Computed values

When a copper-for-hafnium substitution in m-hafnium oxide (total magnetic moment 2 μB for q = +1 and 1 μB for q = 0) is calculated with HISS (remark: the same atoms are lower as another defect; the spin is unsure; such values missed their lab check), the relaxation energy (charge +1, from the geometry of charge 0) is 1.18 eV, the Huang Rhys factor (charge +1, from the geometry of charge 0) is 39, the effective phonon energy (charge +1, along the +1/0 configuration coordinate) is 25 meV, the relaxation energy (charge 0, from the geometry of charge +1) is 1.17 eV, the Huang Rhys factor (charge 0, from the geometry of charge +1) is 35 and the effective phonon energy (charge 0, along the +1/0 configuration coordinate) is 28 meV. When the arsenic–carbon complex (As_Si–C_Si) in diamond cubic silicon (#227) (total magnetic moment 1 μB for q = 0 and 0 μB for q = -1) is calculated with HISS (remark: the pair isn't bound at some charges; such values missed their lab check), the relaxation energy (charge 0, from the geometry of charge -1) is 0.17 eV, the Huang Rhys factor (charge 0, from the geometry of charge -1) is 5.0, the effective phonon energy (charge 0, along the 0/-1 configuration coordinate) is 34 meV, the relaxation energy (charge -1, from the geometry of charge 0) is 0.17 eV, the Huang Rhys factor (charge -1, from the geometry of charge 0) is 4.7 and the effective phonon energy (charge -1, along the 0/-1 configuration coordinate) is 35 meV. We ran HSE06 on a bismuth-for-silicon substitution in β-silicon nitride (#176) (net magnetization 1 μB (q = 0), 0 μB (q = -1), metastable geometry for q = 0) (remark: it has rearranged away from the named sites; one charge is never the lowest (negative U); such values missed their lab check) and found that its relaxation energy (charge 0, from the geometry of charge -1) is 0.87 eV, its Huang Rhys factor (charge 0, from the geometry of charge -1) is 12, its effective phonon energy (charge 0, along the 0/-1 configuration coordinate) is 64 meV, its relaxation energy (charge -1, from the geometry of charge 0) is 0.95 eV, its Huang Rhys factor (charge -1, from the geometry of charge 0) is 12 and its effective phonon energy (charge -1, along the 0/-1 configuration coordinate) is 72 meV. When an interstitial cobalt atom in 4H-silicon carbide (net magnetization 2 μB (q = +1), 1 μB (q = 0), metastable geometry for q = 0) is calculated with r2SCAN (remark: one charge is never the lowest (negative U); from an extrapolated curve; such values missed their lab check), the relaxation energy (charge 0, from the geometry of charge +1) is 1.01 eV. We ran r2SCAN on a vacant oxygen site in quartz (silica) (#154) (net magnetization 1 μB (q = +1), 0 μB (q = 0), metastable geometry for q = 0) (remark: one charge is never the lowest (negative U); such values missed their lab check) and found that its relaxation energy (charge +1, from the geometry of charge 0) is 1.51 eV, its Huang Rhys factor (charge +1, from the geometry of charge 0) is 31, its effective phonon energy (charge +1, along the +1/0 configuration coordinate) is 41 meV, its relaxation energy (charge 0, from the geometry of charge +1) is 1.44 eV, its Huang Rhys factor (charge 0, from the geometry of charge +1) is 29 and its effective phonon energy (charge 0, along the +1/0 configuration coordinate) is 42 meV.